Simulation summary

At the PBE level, cubic titanium orthosilicate (TiSiO₄) (space group F-43m) shows a lowest optical phonon at the zone centre (negative if imaginary) of -29.76 cm⁻¹.
According to PBE, CuPt-ordered Ga₀.₅In₀.₅As (space group R3m) has a lowest optical phonon at the zone centre (negative if imaginary) of 48.88 cm⁻¹.
According to SevenNet-0 (machine-learned potential), Hf2Ta5C7 (space group I4/mmm) has a lowest optical phonon at the zone centre (negative if imaginary) of 49.07 cm⁻¹.
At the PBE+D3(BJ) level, alpha-SnO (space group P4/nmm) (+0.8% uniaxial strain along [001]) shows a lowest optical phonon at the zone centre (negative if imaginary) of 110.7 cm⁻¹.
At the PET-MAD-S 1.6 (machine-learned potential) level, Ag2Bi2Se3S (space group Imm2) shows a lowest optical phonon at the zone centre (negative if imaginary) of -66.92 cm⁻¹.
At the r2SCAN level, B2 ZnNi (-3.6% uniaxial strain along [001], other dimensions held) shows a lowest optical phonon at the zone centre (negative if imaginary) of 262.2 cm⁻¹.
According to PBEsol, hexagonal actinium(III) bromide (AcBr₃) (space group P6₃/m) has a lowest optical phonon at the zone centre (negative if imaginary) of 57.73 cm⁻¹, a mean electronic relative permittivity of 4.139, a long-wavelength refractive index (mean over directions) of 2.034 and a birefringence (extraordinary less ordinary index) of 0.081.
According to PET-OMAD-S (machine-learned potential), ZrTaSi2 (space group Pmmm) has a lowest optical phonon at the zone centre (negative if imaginary) of -97.54 cm⁻¹.
At the PET-MAD-S 1.6 (machine-learned potential) level, rutile (titanium(IV) oxide) shows a lowest optical phonon at the zone centre (negative if imaginary) of -114.9 cm⁻¹.
At the GFN1-xTB (tight binding) level, ReMo3S8 (space group P-6m2) (remark: doubtful: it relaxed to a cell whose proportions differ from the given one's by over 8%) shows a lowest optical phonon at the zone centre (negative if imaginary) of 11.42 cm⁻¹.
At the PBEsol level, Mg2AsCl (space group R3m) shows a lowest optical phonon at the zone centre (negative if imaginary) of 58.33 cm⁻¹.
At the MACE-MPA-0 (machine-learned potential) level, cubic Zr₂NdNaO₆ (space group Fm-3m) shows a lowest optical phonon at the zone centre (negative if imaginary) of -276.1 cm⁻¹.